With DFT (r2SCAN), we obtain for K2Ag2Cd2Se3S (P1, no. 1) an average electron effective mass of 0.35 m_0.
Calculations on Mn2CoGa (F-43m, no. 216) with hybrid DFT (HSE06) (remark: doubtful: the run may have ended in a false, metastable or unconverged electronic or spin state) yield a mean atomic volume of 14.9 Å^3/atom.
With r2SCAN+rVV10, we obtain for SrBeSbH (P3m1) a harmonic average of the effective mass of holes over crystal directions of 0.451 m_0.
Calculations on BAl2P2Sb (P3m1, no. 156) with PET-MAD-S 1.6 (machine-learned potential) yield a lowest zone-center optical phonon frequency (negative if imaginary) of 83.28 cm-1, a mean κ_lat (T = 300 K) of 61.97 W m⁻¹ K⁻¹, an in-plane (⊥ c) lattice thermal conductivity at 300 K of 74.27 W m⁻¹ K⁻¹, a lattice thermal conductivity parallel to c (300 K) of 37.38 W m⁻¹ K⁻¹ and an isotopically pure lattice thermal conductivity κ_pure at 300 K, averaged over x, y and z of 63.51 W m⁻¹ K⁻¹.
Calculations on cubic double perovskite Ba2ScTaO6 with DFT (LDA) yield a mean atomic volume of 13.5 Å^3/atom.
With DFT (PBEsol), we obtain for NaAlMo2O8 (P-3m1) (remark: doubtful: two programs disagree under PBEsol) a birefringence (n_e − n_o) of -0.065.
With hybrid DFT (HSE06), we obtain for LuAg2In (Fm-3m, no. 225) (remark: doubtful: it includes the strain energy of another functional's geometry) a formation energy of -0.37 eV/atom.
With optB86b-vdW+U, we obtain for Ba2CuO2F2 (I4/mmm) a density of states within about 0.2 eV of the Fermi energy of 0.105 states/eV per atom.